Formula	Space group	Case	Functional	Defect formation energy [eV]
NbVC	P3m1	neutral Nb-on-V antisite (site 2 of 3), 36-atom cell, from the pure elements	SevenNet-l3i5 (machine-learned potential)	0.37